{"compound": "ligand substitution [Fe(CN)(H2O)5]²⁺ + CN⁻ ⇄ [Fe(CN)2(H2O)4]⁺ + H2O in aqueous medium", "system": "ligand, in any protonation state: cyanide", "method": "r²SCAN-D4/SMD//B3LYP-D4 with 12 explicit outer waters", "remark": "the same calculation in ωB97M-V/SMD missed its lab check; the method's mean absolute error on like measurements is 2.9 log units; a structure keeps a stray imaginary mode", "log10 of the binding constant at 25 °C": 9.3}
{"compound": "complex formation equilibrium C6H5N3 + [Ni(C6H5N3)(H2O)5]²⁺ ⇌ [Ni(C6H5N3)2(H2O)4]²⁺ + H2O in aqueous medium", "system": "ligand, in any protonation state: benzotriazole", "method": "LC-ωPBE-D3(BJ)/SMD//B3LYP-D4 with no outer waters", "remark": "the same calculation in ωB97M-V/SMD missed its lab check; the method's mean absolute error on like measurements is 10.4 log units", "log10 of the binding constant at 25 °C": 3.1}
{"compound": "reaction [V(H2O)6]³⁺ + H3SiO4⁻ ⇌ [V(H3SiO4)(H2O)5]²⁺ + H2O in aqueous solution", "system": "ligand, in any protonation state: silicate", "method": "LC-ωPBE-D3(BJ)/SMD//B3LYP-D4 with no outer waters", "remark": "the same calculation in ωB97M-V/SMD missed its lab check; the method's mean absolute error on like measurements is 10.4 log units", "log10 of the binding constant at 25 °C": 21.4}
{"compound": "equilibrium [Ce(H2O)8]³⁺ + P2O7⁴⁻ ⇌ [Ce(P2O7)(H2O)6]⁻ + 2 H2O in aqueous solution", "system": "ligand, in any protonation state: pyrophosphate", "method": "r²SCAN-D4/SMD//B3LYP-D4 with no outer waters", "remark": "the same calculation in ωB97M-V/SMD missed its lab check; the method's mean absolute error on like measurements is 10.1 log units; Ce's f orbital was held fixed, which can move it by several kJ/mol", "log10 of the binding constant at 25 °C": 32.3}
{"compound": "complex formation equilibrium C3H4N2 + [Ni(C3H4N2)2(H2O)4]²⁺ ⇌ [Ni(C3H4N2)3(H2O)3]²⁺ + H2O in aqueous medium", "system": "ligand, in any protonation state: imidazole", "method": "ωB97M-V/SMD//B3LYP-D4 with no outer waters", "remark": "this method missed its lab check; the method's mean absolute error on like measurements is 9.3 log units", "log10 of the binding constant at 25 °C": 2.2, "standard Gibbs energy of reaction at 25 °C [kJ/mol]": -12.7}
{"compound": "the aqueous equilibrium [Pb(C2O4)(H2O)3] + C2O4²⁻ ⇌ [Pb(C2O4)2(H2O)]²⁻ + 2 H2O", "system": "ligand, in any protonation state: oxalate", "method": "ωB97M-V/SMD//B3LYP-D4 with 12 explicit outer waters", "remark": "this method missed its lab check; the method's mean absolute error on like measurements is 2.5 log units", "log10 of the binding constant at 25 °C": 1.8, "standard Gibbs energy of reaction at 25 °C [kJ/mol]": -10.5}
{"compound": "binding of F⁻ to [GeF2(H2O)] in water to give [GeF3]⁻ and H2O", "method": "ωB97M-V/C-PCM//B3LYP-D4 with no outer waters", "remark": "the same calculation in ωB97M-V/SMD missed its lab check", "log10 of the binding constant at 25 °C": 20.8}
{"compound": "reaction [Hg(C2H8N2)(H2O)3]²⁺ + C2H8N2 ⇌ [Hg(C2H8N2)2]²⁺ + 3 H2O in aqueous solution", "system": "ligand, in any protonation state: ethylenediamine", "method": "PBE0-D3(BJ)/SMD//B3LYP-D4 with no outer waters", "remark": "the same calculation in ωB97M-V/SMD missed its lab check; the method's mean absolute error on like measurements is 10.0 log units", "log10 of the binding constant at 25 °C": 18.9}